Computed values

compound; space group; functional; wavenumber of the most intense infrared band [cm^-1]; IR intensity of the most intense mode [km/mol]; total infrared intensity [km/mol]; maximum polar LO phonon wavenumber [cm^-1]
malayaite (CaSnSiO5); -; r²SCAN; 866; 846; 5783; 1005
Tl2Zr3OF12; R-3m; r²SCAN; 450; 1583; 7798; 673
orthorhombic BaLaAgS3; Cmcm; r²SCAN+rVV10 and r²SCAN; 167; 752; 2172; 283
BaTeS2; Imm2; r²SCAN+rVV10 and r²SCAN; 330; 218; 688; 358